According to LAK with a full core hole on r2SCAN geometries, an O atom (neighbours Zn at 1.93 Å (which has 3 O), Zn at 1.94 Å (4 O), Zn at 2.01 Å (4 O), Zn at 2.13 Å (4 O); 1.95 Å from the defect) at an O vacancy (charge +2; the missing O was bonded to 4 Zn; nearest metals Zn at 2.1 Å, Zn at 2.4 Å, Zn at 2.5 Å, Zn at 3.1 Å and Zn at 3.2 Å) in In-Zn-O in the amorphous phase (In:Zn at. ratio 1:5) (remark: such values missed their lab check; a learned potential made the glass; includes a lasting rearrangement of the glass) has an O K-edge absorption onset shift relative to the same atom without the defect of 0.24 eV and an O K-edge absorption centroid shift relative to the same atom without the defect of -0.40 eV.
At the HSE06 on r2SCAN+rVV10 geometries level, Pca2₁ HfO$_2$ with 6.25% Y on cation sites, compensated by vacancies on 1.56% of O sites ((001) film, +1% biaxial strain, Hf$_{30}$Y$_2$O$_{63}$ SQS cell, homogeneous polarization switching via the tetragonal phase) (remark: the tetragonal structure is no minimum here, so the path may pass by others) shows a calculated band gap E$_g$ (at the transition state) of 5.3 eV.
According to rev-vdW-DF2, Pd in place of one Mo atom 2.4 Å below the Si-terminated hexagonal MoSi2(10-11) surface has a Pd height above the topmost atoms of the clean surface of -2.45 Å, a deviation of the palladium atom from the regular lattice position of 0.16 Å, a distance from the palladium atom to its nearest silicon neighbor of 2.52 Å, a distance from the palladium atom to its nearest molybdenum neighbor of 3.02 Å, a Bader charge on Pd of -0.64 e and a max. host atom displacement of 0.39 Å.
At the r2SCAN+rVV10 level, the reaction O-Si(SiCl3)Cl2* + OH → O-Si(SiCl3)Cl(OH)* + Cl (ligand's substitution by a radical; following O-H* + Si2Cl6 → O-Si(SiCl3)Cl2* + HCl; the grafted Si is bonded to one O of the surface; SiCl3 = trichlorosilyl) on α-cristobalite SiO2(101) with 4.9 single silanols per nm² (1.63 nm² cell) (remark: so low a frequency is only rough) shows a lower limit for the imaginary reaction-coordinate frequency of the activated complex of 66 cm-1.